Computed values

compound & system & method & remark & result \\
\hline
SiH2N(CH3)2 on the Ru/Si-terminated CsCl-type RuSi(110) surface & - & optB88-vdW//rev-vdW-DF2 & the same calculation in rev-vdW-DF2 missed its lab check & formation energy (against CH4(g), NH3(g), SiH4(g) and H2(g)) -0.28 eV \\
amorphous indium gallium zinc oxide (In:Ga:Zn = 1:3:6 in atomic ratio) with interstitial chlorine & at a site where it rests at charge -1 as a chloride ion, with Cl bonded to In at 2.46 Å, Zn at 2.50 Å, Zn at 2.53 Å, Zn at 2.73 Å, Fermi level at the conduction band minimum, against ½Cl2 & HSE06 (relaxed in HSE06) & a learned potential made the glass; not checked against measurements; one site in one model & formation energy (charge -1) -1.41 eV \\